Y2Co2Pd [I4/mmm]
functional: DFT (r2SCAN)
net magnetic moment μ: 0.0 Bohr magnetons per atom

LaYCo$_4$B$_4$ [P4/mmm]
functional: DFT (r2SCAN)
net magnetic moment μ: 0.0 Bohr magnetons per atom